Calculated properties

crystal	symmetry	case	theory	remark	result
tetragonal C4 Ta2 Ti1 W1	I-4m2, No. 119	(1 0 0) face, 4.4 Å thin film	HSE06	doubtful	density of states within about 0.2 eV of the Fermi energy 0.241 states/eV per atom
monoclinic ordered Hf0.8Zr0.2Se1.6Te0.4	Cm, No. 8	2D sheet, 2L	LDA	-	density of states within about 0.2 eV of the Fermi energy 0.146 states/eV per atom
Sr2RhZn	R3m	-	HSE12s	-	density of states within about 0.2 eV of the Fermi energy 0.649 states/eV per atom; mean Fermi speed 4.983 10⁵ m/s
InAlAsSb	Pmmn	(100) surface, 17.5 Å film	PBEsol	doubtful	density of states within about 0.2 eV of the Fermi energy 0.362 states/eV per atom
tetragonal Co2 Ge2 Lu1	I4/mmm, No. 139	(1 0 0) face, 7.7 Å thin film	HISS	-	density of states within about 0.2 eV of the Fermi energy 0.391 states/eV per atom
cubic Co1 Ge1 Ru1 Ti1	F-43m, No. 216	(1 1 0) face, 6.3 Å thin film	PBEsol	-	density of states within about 0.2 eV of the Fermi energy 0.589 states/eV per atom; maximum local spin moment 0.000 μ_B
tetragonal Cu1 Mg1 Zr4	P4/mmm, No. 123	(1 0 1) face, 12.1 Å thin film	TM	-	density of states within about 0.2 eV of the Fermi energy 0.977 states/eV per atom
cubic Ge1 Pt1 Sn1	F-43m, No. 216	(1 1 0) face, 8.8 Å thin film	HSE06	-	density of states within about 0.2 eV of the Fermi energy 0.261 states/eV per atom
rhombohedral Au6 Ge1 Sr1	R-3m, No. 166	(11-20) face, 13.7 Å thin film	HSE06	-	density of states within about 0.2 eV of the Fermi energy 0.238 states/eV per atom
orthorhombic Ni2 P3 V4	Amm2, No. 38	(0 1 0) face, 5.2 Å thin film	r2SCAN	doubtful	density of states within about 0.2 eV of the Fermi energy 0.606 states/eV per atom; spin polarization near the Fermi level 30.83 %; maximum local spin moment 1.897 μ_B
Ir8 Mg1	-	slab model of the (110) surface, ~12 Å slab cut parallel to the {100} planes of the cubic parent structure	HSE06	-	density of states within about 0.2 eV of the Fermi energy 0.758 states/eV per atom
PdAu4Ag4	I4/mmm	(110) surface, 12.2 Å film	PBEsol	-	density of states within about 0.2 eV of the Fermi energy 0.262 states/eV per atom
tetragonal Co1 Fe4 Ga1	P4/mmm, No. 123	-	PBEsol	-	density of states within about 0.2 eV of the Fermi energy 1.020 states/eV per atom; spin polarization near the Fermi level -40.01 %; Voigt–Reuss–Hill shear modulus 78.05 GPa; polycrystalline Young's modulus (Hill) 205.5 GPa; stiffness matrix element C11 226.8 GPa; stiffness matrix element C12 143.0 GPa
tetragonal Nb1 Pd1	P4/mmm, No. 123	(1 0 1) face, 13.8 Å thin film	PBEsol	-	density of states within about 0.2 eV of the Fermi energy 0.915 states/eV per atom
rhombohedral Al2 Ba1 Pt1	R3m, No. 160	(11-20) face, 6.5 Å thin film	PBEsol	doubtful	density of states within about 0.2 eV of the Fermi energy 0.788 states/eV per atom
monoclinic Sb1 Sc6 Se5	C2/m, No. 12	(0 1 0) face, 11.6 Å thin film	PBEsol	-	density of states within about 0.2 eV of the Fermi energy 0.553 states/eV per atom
orthorhombic In5 Ta1 Ti6	Cmmm, No. 65	(0 1 0) face, 6.6 Å thin film	PBEsol	-	density of states within about 0.2 eV of the Fermi energy 1.497 states/eV per atom
cubic B1 Rh6 Sc2	Fm-3m, No. 225	(1 1 1) face, 18.3 Å thin film	HSE06	-	density of states within about 0.2 eV of the Fermi energy 0.547 states/eV per atom
Heusler HfPd2Sn	Fm-3m, No. 225	(1 1 0) face, 9.2 Å thin film	HSE06	-	density of states within about 0.2 eV of the Fermi energy 0.401 states/eV per atom
MnAu6Ag2	C2/m	(001) surface, 16.4 Å film	PBEsol	-	density of states within about 0.2 eV of the Fermi energy 0.352 states/eV per atom; spin polarization near the Fermi level -12.33 %; maximum local spin moment 4.087 μ_B
AuSn2Sb	R-3m	(10-10) surface, 7.3 Å film	optB86b-vdW	doubtful	density of states within about 0.2 eV of the Fermi energy 0.333 states/eV per atom
trigonal Al2 Ba1 Ge2 La1	P-3m1, No. 164	(11-20) face, 4.3 Å thin film	PBEsol	-	density of states within about 0.2 eV of the Fermi energy 0.712 states/eV per atom
Mg2Ru2P	P4/mbm	(100) surface, 9.0 Å film	PBEsol	-	density of states within about 0.2 eV of the Fermi energy 0.486 states/eV per atom
trigonal Cu1 Ni1 Sn2	P-3m1, No. 164	(11-20) face, 8.0 Å thin film	SCAN+rVV10	-	density of states within about 0.2 eV of the Fermi energy 0.616 states/eV per atom
trigonal Co6 Ni1 Pd1	P3m1, No. 156	(11-20) face, 5.0 Å thin film	PBEsol	-	density of states within about 0.2 eV of the Fermi energy 1.257 states/eV per atom; maximum local spin moment 1.998 μ_B
monoclinic Bi1 Ge1 Pd1	C2/m, No. 12	-	TM	-	density of states within about 0.2 eV of the Fermi energy 0.361 states/eV per atom
Ni7GaAs2	I4/mmm	-	LDA	-	density of states within about 0.2 eV of the Fermi energy 0.490 states/eV per atom
rhombohedral Au2 Sb1 Te1	R-3m, No. 166	-	r2SCAN+SOC	-	density of states within about 0.2 eV of the Fermi energy 0.481 states/eV per atom; mean Fermi speed 9.392 10⁵ m/s
orthorhombic Au1 Ta5	Cmmm, No. 65	(1 0 0) face, 6.9 Å thin film	HSE06	-	density of states within about 0.2 eV of the Fermi energy 0.685 states/eV per atom
orthorhombic C4 O1 Ti5	Immm, No. 71	(0 0 1) face, 15.2 Å thin film	LDA	-	density of states within about 0.2 eV of the Fermi energy 0.285 states/eV per atom
tetragonal Nb2 Rh3 Zn1	P4/mmm, No. 123	(1 1 0) face, 6.1 Å thin film	PBEsol	-	density of states within about 0.2 eV of the Fermi energy 0.847 states/eV per atom
TaWC2	P-6m2	(11-20) surface, 7.4 Å film	HSE06	-	density of states within about 0.2 eV of the Fermi energy 0.373 states/eV per atom